Within DFT-r2SCAN, Pt2PdRh (No. 166) is found to have an average on-site plus induced spin moment μs per Rh of 1.1 μB, an average on-site plus induced spin moment μs per Pd of 0.33 μB and an average on-site plus induced spin moment μs per Pt of 0.40 μB.
CoNb2Si2 (No. 71) was studied in DFT-r2SCAN, where its Vzz(Nb) equals 2.65 ×10²¹ V/m², its EFG asymmetry parameter η at the Nb site equals 0.70, its size of the Nb NMR quadrupolar coupling CQ equals 20.5 MHz, its highest zero-field quadrupole resonance frequency of the Nb nuclei equals 3.28 MHz, its Vzz(Co) equals 4.06 ×10²¹ V/m² and its EFG asymmetry parameter η at the Co site equals 0.27.
Within DFT-r2SCAN, ScMoC2 (R-3m) is found to have a cell volume per atom of 11.1 Å³ per atom.
RbKTe (F-43m) was studied in r²SCAN+rVV10 shifted to the HSE06 gap, where its n(0) equals 1.87, its electronic dielectric constant equals 3.50, its index of refraction n for 589 nm light equals 1.99, its reciprocal dispersive power equals 8.7, its direct optical absorption onset E_onset at 1 μm⁻¹ equals 2.98 eV and its calculated energy difference ΔE (absorption onset minus band gap) equals 0.14 eV.
Within DFT-r2SCAN, VSnAgO5 (No. 15) is found to have a pressure derivative of the band gap of -49.3 meV/GPa, a calculated dE_g/d ln V of 2.87 eV, a calculated change in the smallest direct energy gap per unit volumetric strain of 3.79 eV and a B of 58.3 GPa.
Within r²SCAN+rVV10, CaSr5Sb4 (No. 12) is found to have an effective mass of electrons along the crystallographic a axis of 0.38 m0, an electron effective mass along b of 0.51 m0 and a me* (⊥ ab) of 0.96 m0.
In3Pt12Rh (No. 123) was studied in DFT-r2SCAN, where its Js equals 0.11 T and its P(EF) equals -6 %.
Ti3S (No. 86) was studied in DFT-r2SCAN, where its shear modulus of elasticity equals 78.5 GPa, its Young's modulus (Y) equals 200 GPa, its ν equals 0.28, its density equals 4.91 g cm⁻³, its B equals 149 GPa and its universal elastic anisotropy index equals 0.02.
Within r²SCAN+rVV10, Rb2EuCl4 (I4/mmm) is found to have a Vzz(Rb) of -2.74 ×10²¹ V/m², an EFG asymmetry parameter η at the Rb site of 0.00, a size of the Rb NMR quadrupolar coupling CQ of 8.85 MHz, a highest zero-field quadrupole resonance frequency of the Rb nuclei of 4.42 MHz, a Vzz(Eu) of -2.68 ×10²¹ V/m² and an EFG asymmetry parameter η at the Eu site of 0.00.
Within DFT-r2SCAN, Ca3Rb4F10 (No. 139) is found to have an electron band mass of 0.62 m0.
SnAu2Y (No. 225) was studied in DFT-r2SCAN, where its first-neighbor distance r(Au–Sn) equals 3.03 Å and its first-neighbor distance r(Y–Au) equals 3.03 Å.
Within DFT-r2SCAN, Bi2InTi5 (No. 140) is found to have a density of states at the Fermi level of 0.82 per eV per atom.
Within DFT-HSE06, ZnMnIn2F6 (Fm-3m) is found to have a calculated minimum direct energy gap of 3.71 eV.
double perovskite IrLa2LiO6 was studied in DFT-r2SCAN, where its mean Bader charge on lithium atoms equals 0.91 e, its mean Bader charge on lanthanum atoms equals 2.17 e, its mean Bader charge on iridium atoms equals 1.95 e and its mean Bader charge on oxygen atoms equals -1.20 e.
Within DFT-r2SCAN, GaY2Si2 (No. 12) is found to have a worst-axis resistivity scaling figure of merit ρ0 × λ of 36.0 ×10⁻¹⁶ Ω m².
In2BaSi3O10 (No. 11) was studied in DFT-r2SCAN, where its Vzz(Ba) equals 11.4 ×10²¹ V/m², its EFG asymmetry parameter η at the Ba site equals 0.31, its size of the Ba NMR quadrupolar coupling CQ equals 65.2 MHz, its highest zero-field quadrupole resonance frequency of the Ba nuclei equals 33.1 MHz, its Vzz(In) equals 6.57 ×10²¹ V/m² and its EFG asymmetry parameter η at the In site equals 0.71.
Within DFT-r2SCAN, C14H13PS (No. 4) is found to have a bandgap (r2SCAN, SOC not included) of 3.41 eV.
PtNi2S6 (No. 12) was studied in r²SCAN+rVV10, where its hole effective mass mh* at 4° from [100] equals 0.75 m0, its b-axis hole effective mass equals 1.3 m0 and its hole effective mass at 4 degrees from the direction perpendicular to the ab plane equals 2.1 m0.
ScAm3O6 (R-3) was studied in r²SCAN shifted to the HSE06 gap, where its calculated energy difference ΔE (absorption onset minus band gap) equals 0.03 eV, its direct optical absorption onset E_onset at 10 μm⁻¹ equals 2.63 eV, its coefficient of direct absorption for 589 nm light equals 0.00 per μm and its ideal PCE at 0.5 μm absorber thickness (direct transitions only) equals 10.0 %.
Sn3GaPd4Y2 (No. 115) was studied in DFT-r2SCAN, where its total DOS at the Fermi energy calculated with SOC equals 0.46 per eV per atom.
Within DFT-r2SCAN, SrLa2Au6 (P6/mmm) is found to have a density of states at the Fermi level of 0.60 per eV per atom.
Within r²SCAN+rVV10, BiIn2Sb (No. 115) is found to have a shear modulus of elasticity of 19.4 GPa, a Young's modulus (Y) of 50.5 GPa, a ν of 0.30, a density of 6.42 g cm⁻³, a B of 41.9 GPa and a universal elastic anisotropy index of 0.65.
Pb3La5P (No. 193) was studied in DFT-r2SCAN, where its density of states at the Fermi level equals 0.16 per eV per atom.
MnMgTeO6 (No. 163) was studied in r²SCAN+U, where its first-neighbor distance r(Mn–O) equals 1.90 Å, its first-neighbor distance r(Te–O) equals 1.92 Å and its first-neighbor distance r(Mg–O) equals 2.15 Å.